Crystal  Space group  Case  Functional  Remark  Result
NbAs  I4₁md, no. 109  freestanding 1.13 nm (112) film, 10-atomic-layer slab, asymmetric termination, ordered O adsorption on the Nb-terminated top side at a coverage of 3.2 × 10¹⁴ atoms/cm²  DFT-r2SCAN  magnetic here, unlike the bulk, perhaps spuriously  relaxed interlayer spacing (layers 1 and 2 from the top) 0.247 Å; relaxed interlayer spacing (layers 2 and 3 from the top) 1.965 Å; relaxed interlayer spacing (layers 3 and 4 from the top) 0.394 Å
Al₃Ir  P6₃/mmc, no. 194  freestanding 0.64 nm (112̄0) film, thickness of 3 atomic planes  DFT-r2SCAN  -  relaxed interlayer spacing (layers 1 and 2 from the top) 2.147 Å; relaxed interlayer spacing (layers 2 and 3 from the top) 2.147 Å
OsAl  Pm3̄m, no. 221  freestanding 1.48 nm (110) film, thickness of 7 atomic planes  DFT-r2SCAN  -  relaxed interlayer spacing (layers 1 and 2 from the top) 2.117 Å; relaxed interlayer spacing (layers 2 and 3 from the top) 2.107 Å; relaxed interlayer spacing (layers 3 and 4 from the top) 2.123 Å
CoSi2  Fm-3m  free-standing 1.13 nm thick (110) film, 6 atomic layers, with 5 Cl atoms/nm² adsorbed in an ordered layer on the top face  DFT-r2SCAN  -  relaxed interlayer spacing (layers 1 and 2 from the top) 1.789 Å; relaxed interlayer spacing (layers 2 and 3 from the top) 1.886 Å; relaxed interlayer spacing (layers 3 and 4 from the top) 1.869 Å
Os  P63/mmc  free-standing 1.08 nm thick (0001) film, 5 atomic layers, with 7.7 H atoms/nm² adsorbed in an ordered layer on the top face  DFT-r2SCAN  -  relaxed interlayer spacing (layers 1 and 2 from the top) 2.099 Å; relaxed interlayer spacing (layers 2 and 3 from the top) 2.169 Å; relaxed interlayer spacing (layers 3 and 4 from the top) 2.185 Å
CuAl₂  I4/mcm, no. 140  freestanding 0.8 nm (100) film, atomic layers: 8, termination: Al on both faces, as-cut spacing to next Al layer: 1.09 Å, adsorbate: ordered H on top face, coverage: 3.5 atoms/nm²  DFT-r2SCAN  -  relaxed interlayer spacing (layers 1 and 2 from the top) 0.926 Å; relaxed interlayer spacing (layers 2 and 3 from the top) 0.888 Å; relaxed interlayer spacing (layers 3 and 4 from the top) 0.994 Å
Pd₂Al₃  P3̄m1, no. 164  freestanding 1.48 nm (112̄0) film, thickness of 7 atomic planes  DFT-r2SCAN  -  relaxed interlayer spacing (layers 1 and 2 from the top) 2.065 Å; relaxed interlayer spacing (layers 2 and 3 from the top) 2.108 Å; relaxed interlayer spacing (layers 3 and 4 from the top) 2.106 Å
Ag  Fm3̄m, no. 225  freestanding 0.71 nm (111) film, 3-atomic-layer slab, ordered F adsorption on the top side at a coverage of 6.9 × 10¹⁴ atoms/cm²  DFT-r2SCAN  -  relaxed interlayer spacing (layers 1 and 2 from the top) 2.321 Å; relaxed interlayer spacing (layers 2 and 3 from the top) 2.362 Å